First-principles data

C₅H₃Br₂N in Fmm2 was studied in r2SCAN+D3(BJ), where its volume equals 14.4 Å³ per atom.
Within LDA, FeCo2Ni in I-4m2 is found to have a density of states within about 0.2 eV of the Fermi level of 1.000 states/eV per atom, a mean Fermi velocity of 2.767 10⁵ m/s, a spin polarisation near the Fermi level of -26.92 %, a shear modulus (Hill average) of 118.2 GPa, a Young's modulus (Hill average) of 305.6 GPa and an elastic constant C11 of 323.7 GPa.
Ta3MoC4 in I4/mmm was studied in HSE06, where its density of states within about 0.2 eV of the Fermi level equals 0.323 states/eV per atom.
Within PBEsol, Zr₂N₂O in I4/mmm ((100) plane strained biaxially by +2%) is found to have a volume of 17.8 Å³ per atom.
VSiP in P4/nmm was studied in SevenNet-l3i5 (machine-learned potential) (remark: without LO-TO splitting), where its top optical phonon equals 505 cm⁻¹.
SrTaNO2 in Pmc21 (+2% uniaxial strain along [010]) was studied in HSE06, where its longest distance from Ta to its first shell of neighbours equals 2.292 Å and its mean transverse strain equals -0.389 %.
Zn₂Cd₄S₃Te₃ in Cm was studied in HSE06, where its calculated smallest direct gap equals 1.014 eV.
Within r2SCAN+rVV10, VTiS₃Se in Pm is found to have a bulk modulus of 40 GPa.
Cr7Ga3 in C2/m (+4.5% uniaxial strain along [010], other dimensions held) was studied in PBEsol (remark: doubtful), where its mean distance to the nearest neighbour equals 2.458 Å, its shortest distance from Cr to its first shell of neighbours equals 2.389 Å and its longest distance from Cr to its first shell of neighbours equals 3.116 Å.
Within HSE06+D3, BiSbS4 in P1 (P1 order with 60% unlike pairs) (remark: doubtful: the cells may differ in a second way, such as a distortion that only some of them made, so their differences needn't come from the stated change) is found to have a calculated band gap of 1.79 eV.
Within HSE06, Ir₅Lu₂B₄ in Fmmm is found to have a calculated band gap of 0.00 eV.
Within PBEsol, Cd₄SSe₃ in P3m1 is found to have an energy of formation of -0.57 eV per atom.
Within r2SCAN-L, WMnP₂ in P6₃/mmc is found to have a density of states within about 0.2 eV of the Fermi level of 0.497 states/eV per atom and a largest spin moment on one atom of 2.252 μB.
strontium digallide (SrGa₂) in P6/mmm was studied in MACE-MPA-0 (machine-learned potential), where its lowest optical phonon at the zone centre (negative if imaginary) equals 85.54 cm⁻¹.
C₅FeO₅ in C2/c (under an applied pressure of 3 GPa) was studied in rVV10, where its calculated band gap equals 3.24 eV.
Within HSE06, Cs6H4ClF in C2/m is found to have a calculated smallest direct gap of 3.846 eV.
FeNb₃Zr in R3m was studied in r2SCAN, where its energy of formation equals 0.19 eV per atom.
Within r2SCAN, Ga₂AgPSe₂ in I4̄m2 (under biaxial strain of +1% in the (001) plane, other dimensions fixed) is found to have an energy relative to the unstrained cell of 1.868 meV/atom and a mean in-plane stress, positive in tension of 1.372 GPa.
Within r2SCANh, Al₂GaS₃ in C2/m is found to have a calculated band gap of 2.72 eV.
Within PBEsol, Sn₄Al₂Sr₃ in C2/m is found to have an energy of formation of -0.52 eV per atom.
Within r2SCAN+rVV10, CaH2Te2 in P-3m1 is found to have a bulk modulus of 14 GPa.
Within r2SCAN, MgIrSrBa in R3m ((0001) plane strained biaxially by +1.2%) is found to have a volume of 38.0 Å³ per atom.
Within PBEsol+DMFT, PdMnSeS₃ in Cm (constrained to the MnNiSeS₃ lattice) is found to have a largest lasting moment of a d shell in the paramagnet of 3.051 μB and a largest instantaneous moment of a d shell of 3.317 μB.
Sn₃Ta₂Te₁₀ in P3̄m1 ((0001) plane strained biaxially by +3%) was studied in r2SCAN+D3(BJ), where its volume equals 31.5 Å³ per atom.